r²SCAN predicts that ZnCd3O4 (space group P-43m) has an energy of formation of -1.26 eV per atom.

r²SCAN gives the Ir-Rh-Co compound IrRh<sub>2</sub>Co<sub>3</sub> (space group P1) a density of states within about 0.4 eV of the Fermi level of 0.943 states/eV per atom, a spin polarisation near the Fermi level of -26.99 % and a largest spin moment on one atom of 2.164 μB.